Calculated properties

crystal  system  method  remark  result
amorphous multicomponent oxide with In, Ga and Zn cations in a mole ratio of 1:1:2  O atom (bonded to 2 In and 2 Zn; 3.96 Å from the defect) at interstitial H (charge +1; as a hydroxyl; nearest metals Zn at 2.2 Å, Zn at 2.4 Å, Zn at 2.5 Å, Ga at 2.5 Å and In at 2.7 Å)  LAK on r2SCAN geometries  such values missed their lab check; a learned potential made the glass  nuclear quadrupole coupling constant C_Q of ¹⁷O -2.64 MHz
InGaZnO4 (amorphous)  O atom (bonded to 2 In and 1 Ga; 3.79 Å from the defect) at an O vacancy (charge +2; the missing O was bonded to 2 In and 1 Zn; nearest metals In at 1.9 Å, In at 2.3 Å, Zn at 2.4 Å, Ga at 3.4 Å and Ga at 3.5 Å)  r2SCAN  such values missed their lab check; a learned potential made the glass; includes a lasting rearrangement of the glass  nuclear quadrupole coupling constant C_Q of ¹⁷O 6.24 MHz; asymmetry parameter η of the electric field gradient tensor 0.27
amorphous multicomponent oxide with In, Ga and Zn cations in a mole ratio of 4:1:1  O atom (bonded to 1 In, 1 Ga and 1 Zn at 1.83 to 2.12 Å), pristine structure from quench run 1  r2SCAN with semicore states  such values missed their lab check; a learned potential made the glass  nuclear quadrupole coupling constant C_Q of ¹⁷O 4.60 MHz
gallium zinc oxide (amorphous, 1 Ga per 5 Zn)  O atom (bonded to 4 Zn; 3.17 Å from the defect) at interstitial H (charge -1; as a hydroxyl; nearest metals Zn at 2.4 Å, Zn at 2.4 Å, Zn at 2.6 Å, Zn at 2.6 Å and Zn at 3.3 Å)  r2SCAN  such values missed their lab check; a learned potential made the glass; it may ionize in a larger cell; metals trap two of the electrons, and in HSE06 such forms are almost never as stable as charge +1; includes a lasting rearrangement of the glass  nuclear quadrupole coupling constant C_Q of ¹⁷O 2.90 MHz; asymmetry parameter η of the electric field gradient tensor 0.67
indium gallium oxide (amorphous, 3 In per 1 Ga)  O atom (bonded to 1 In and 2 Ga; to 2 In and 2 Ga without the defect; 2.62 Å from the defect) at interstitial H (charge +1; as a hydroxyl; nearest metals Ga at 2.4 Å, In at 2.5 Å, Ga at 2.5 Å, In at 2.5 Å and In at 2.6 Å)  LAK on r2SCAN geometries  such values missed their lab check; a learned potential made the glass; the structure isn't a minimum in HSE06  nuclear quadrupole coupling constant C_Q of ¹⁷O 4.30 MHz
amorphous multicomponent oxide with In, Ga and Zn cations in a mole ratio of 1:2:1  O atom (bonded to 2 Ga and 1 Zn at 1.82 to 1.99 Å), pristine structure from quench run 4  HSE06 on r2SCAN geometries  such values missed their lab check; a learned potential made the glass  nuclear quadrupole coupling constant C_Q of ¹⁷O 4.85 MHz
amorphous multicomponent oxide with In, Ga and Zn cations in a mole ratio of 1:3:2  O atom (bonded to 2 Ga and 1 Zn; 2.57 Å from the defect) at an O vacancy holding one H (charge +1; as H on metal; the missing O was bonded to 2 In, 1 Ga and 1 Zn; nearest metals Ga at 1.7 Å, In at 2.1 Å, In at 2.6 Å, Zn at 2.6 Å and Ga at 3.7 Å)  r2SCAN  such values missed their lab check; a learned potential made the glass  nuclear quadrupole coupling constant C_Q of ¹⁷O 4.40 MHz; asymmetry parameter η of the electric field gradient tensor 0.35
amorphous multicomponent oxide with In, Ga and Zn cations in a mole ratio of 3:2:1  O atom (of a hydroxyl; neighbours In at 2.10 Å (which has 5 O), Zn at 2.17 Å (5 O), In at 2.41 Å (4 O); H at 0.979 Å; 0.98 Å from the defect) at interstitial H (charge -1; as a hydroxyl; nearest metals Zn at 2.3 Å, In at 2.5 Å, Ga at 2.6 Å, In at 2.8 Å and In at 3.4 Å)  LAK on r2SCAN geometries  such values missed their lab check; a learned potential made the glass; it may ionize in a larger cell; metals trap two of the electrons, and in HSE06 such forms are almost never as stable as charge +1  nuclear quadrupole coupling constant C_Q of ¹⁷O -5.42 MHz; asymmetry parameter η of the electric field gradient tensor 0.39
indium gallium oxide (amorphous, 1 In per 2 Ga)  O atom (bonded to 3 Ga at 1.86 to 1.96 Å), pristine structure from quench run 1  HSE06 on r2SCAN geometries  such values missed their lab check; a learned potential made the glass  nuclear quadrupole coupling constant C_Q of ¹⁷O 5.22 MHz
amorphous In-Ga-Zn oxide (In:Ga:Zn = 1:1:4)  O atom (bonded to 1 In and 3 Zn; 3.59 Å from the defect) at an O vacancy (charge +2; the missing O was bonded to 1 In and 3 Zn; nearest metals In at 2.0 Å, Zn at 2.4 Å, Zn at 2.4 Å, Zn at 2.5 Å and Zn at 3.1 Å)  LAK on r2SCAN geometries  such values missed their lab check; a learned potential made the glass; the sign means little, as η is near 1  nuclear quadrupole coupling constant C_Q of ¹⁷O 2.27 MHz
indium zinc oxide (amorphous, 5 In per 1 Zn)  O atom (bonded to 4 In; 3.22 Å from the defect) at interstitial H (charge -1; as a hydroxyl; nearest metals Zn at 2.5 Å, In at 2.6 Å, In at 2.8 Å, In at 2.9 Å and In at 2.9 Å)  r2SCAN  such values missed their lab check; a learned potential made the glass; it may ionize in a larger cell; metals trap two of the electrons, and in HSE06 such forms are almost never as stable as charge +1; includes a lasting rearrangement of the glass  nuclear quadrupole coupling constant C_Q of ¹⁷O 2.78 MHz; asymmetry parameter η of the electric field gradient tensor 0.76
amorphous multicomponent oxide with In, Ga and Zn cations in a mole ratio of 2:2:1  O atom (bonded to 2 In and 1 Ga; 3.05 Å from the defect) at interstitial H (charge -1; as a hydroxyl; nearest metals Ga at 2.3 Å, In at 2.4 Å, In at 2.4 Å, Zn at 2.5 Å and Ga at 2.5 Å)  r2SCAN  such values missed their lab check; a learned potential made the glass; it may ionize in a larger cell; metals trap two of the electrons, and in HSE06 such forms are almost never as stable as charge +1  nuclear quadrupole coupling constant C_Q of ¹⁷O 3.44 MHz; asymmetry parameter η of the electric field gradient tensor 0.51
gallium zinc oxide (amorphous, 1 Ga per 1 Zn)  O atom (bonded to 1 Ga and 3 Zn; to 1 Ga and 2 Zn without the defect; 2.30 Å from the defect) at an O vacancy (charge +2; the missing O was bonded to 1 Ga and 3 Zn; nearest metals Ga at 2.1 Å, Zn at 2.2 Å, Zn at 2.2 Å, Zn at 2.2 Å and Ga at 3.0 Å)  r2SCAN  such values missed their lab check; a learned potential made the glass; includes a lasting rearrangement of the glass  nuclear quadrupole coupling constant C_Q of ¹⁷O -2.54 MHz; asymmetry parameter η of the electric field gradient tensor 0.88
amorphous multicomponent oxide with In, Ga and Zn cations in a mole ratio of 5:1:6  O atom (bonded to 1 In, 1 Ga and 2 Zn; 2.49 Å from the defect) at interstitial H (charge -1; as H on metal; nearest metals Zn at 1.7 Å, Zn at 1.8 Å, In at 2.6 Å, In at 2.9 Å and Ga at 3.0 Å)  HSE06 on r2SCAN geometries  such values missed their lab check; a learned potential made the glass; usually not the lowest form at this charge  nuclear quadrupole coupling constant C_Q of ¹⁷O -2.72 MHz
indium gallium oxide (amorphous, 1 In per 1 Ga)  O atom (bonded to 1 In and 2 Ga; to 2 In and 2 Ga without the defect; 3.39 Å from the defect) at interstitial H (charge +1; as a hydroxyl; nearest metals In at 2.7 Å, In at 2.7 Å, In at 2.7 Å, Ga at 3.0 Å and In at 3.3 Å)  HSE06 on r2SCAN geometries  such values missed their lab check; a learned potential made the glass  nuclear quadrupole coupling constant C_Q of ¹⁷O 5.25 MHz
Ga2O3 (amorphous)  O atom (bonded to 3 Ga; to 4 Ga without the defect; 2.60 Å from the defect) at an O vacancy (charge 0; the missing O was bonded to 3 Ga; nearest metals Ga at 1.7 Å, Ga at 1.9 Å, Ga at 3.1 Å, Ga at 3.2 Å and Ga at 3.7 Å)  LAK on r2SCAN geometries  such values missed their lab check; a learned potential made the glass; includes a lasting rearrangement of the glass  nuclear quadrupole coupling constant C_Q of ¹⁷O 6.19 MHz
amorphous In-Ga-Zn oxide (In:Ga:Zn = 10:1:1)  O atom (bonded to 2 In and 1 Ga at 1.85 to 2.15 Å), defect-free, quenched sample 4  r2SCAN  such values missed their lab check; a learned potential made the glass  nuclear quadrupole coupling constant C_Q of ¹⁷O 4.61 MHz; asymmetry parameter η of the electric field gradient tensor 0.70
amorphous multicomponent oxide with In, Ga and Zn cations in a mole ratio of 2:1:1  O atom (bonded to 1 In and 2 Ga; to 2 In and 2 Ga without the defect; 2.23 Å from the defect) at an O vacancy (charge +2; the missing O was bonded to 2 Ga and 1 Zn; nearest metals Zn at 2.0 Å, Ga at 2.2 Å, Ga at 2.3 Å, Ga at 2.5 Å and Ga at 3.3 Å)  r2SCAN  such values missed their lab check; a learned potential made the glass  nuclear quadrupole coupling constant C_Q of ¹⁷O 4.60 MHz; asymmetry parameter η of the electric field gradient tensor 0.43
indium zinc oxide (amorphous, 1 In per 3 Zn)  O atom (bonded to 2 In and 2 Zn at 1.92 to 2.24 Å), pristine structure from quench run 2  HSE06 on r2SCAN geometries  such values missed their lab check; a learned potential made the glass  nuclear quadrupole coupling constant C_Q of ¹⁷O 1.91 MHz
In2O3 (amorphous)  O atom (bonded to 4 In; 2.68 Å from the defect) at an O vacancy holding one H (charge +1; as H on metal; the missing O was bonded to 4 In; nearest metals In at 1.9 Å, In at 2.2 Å, In at 2.3 Å, In at 2.5 Å and In at 3.7 Å)  LAK on r2SCAN geometries  such values missed their lab check; a learned potential made the glass  nuclear quadrupole coupling constant C_Q of ¹⁷O 2.84 MHz
indium zinc oxide (amorphous, 2 In per 1 Zn)  O atom (bonded to 2 In and 1 Zn at 1.95 to 2.16 Å), pristine structure from quench run 1  r2SCAN  such values missed their lab check; a learned potential made the glass  nuclear quadrupole coupling constant C_Q of ¹⁷O 4.99 MHz; asymmetry parameter η of the electric field gradient tensor 0.59